DFT results

When an In atom (bonded to 6 O; 3.24 Å from the defect) at interstitial H (charge -1; as H on metal; nearest metals In at 1.8 Å, Ga at 2.7 Å, Zn at 2.9 Å, Ga at 2.9 Å and In at 2.9 Å) in amorphous InGaZnO4 cooled from the melt at 3 K/ps is calculated with r2SCAN (remark: such values missed their lab check, which had only other elements; a learned potential made the glass; usually not the lowest form at this charge; includes a lasting rearrangement of the glass), the C_Q(¹¹⁵In) is 218 MHz and the EFG asymmetry parameter η is 0.54.